DFT results

compound, method, energy from the start [eV]
"Si: silicon with 2 Si removed, in charge state −1, structure 8369a1", PBEsol, -0.52